{"formula": "Cu2CdSnTe3S", "sg": "#8", "xc": "the study of doping limits (r2SCAN+rVV10, against HSE06's band edges)", "n-type Fermi-level pinning position below the conduction band edge [eV]": 0.28, "p-type doping limit above the VBM [eV]": -0.04, "minimum of the electron and hole doping limits [eV]": -0.04}
{"formula": "Ba2GeAs2", "sg": "P21/c", "xc": "the study of doping limits (r2SCAN, against HSE06's band edges)", "n-type Fermi-level pinning position below the conduction band edge [eV]": -0.41, "p-type doping limit above the VBM [eV]": -0.54, "minimum of the electron and hole doping limits [eV]": -0.54}